DFT results

| Compound | Case | Theory | Remark | Log10 of the net rate per site in s⁻¹, ignoring competing reactions (150 °C) | Log10 of the net rate per site in s⁻¹, ignoring competing reactions (250 °C) | Log10 of the net rate per site in s⁻¹, ignoring competing reactions (350 °C) |
|---|---|---|---|---|---|---|
| non-crystalline SiO2 with 4.1 surface OH groups per square nanometer | reaction O-[C4H12NSi]* + HfCp2Cl2 → O-Hf(C5H5)2Cl* + [C4H12NSi]Cl (HfCp2Cl2 = dichlorobis(cyclopentadienyl)hafnium) at a full inhibitor layer of bis(dimethylamino)dimethylsilane (bound by SiMe2(NMe2)2 + H* → SiC4H12N* + C2H7N; 2.1 per nm²), in-plane cell area 1.45 nm², pressure of the gas 10 Pa | transition-state theory on ωB97M-V//r2SCAN+rVV10 | not checked against measurements; a higher saddle may lie on the way; one patch of a glass that a learned potential made; the slab has a lower form; with estimated vibrations | -28.0 | -23.2 | -20.0 |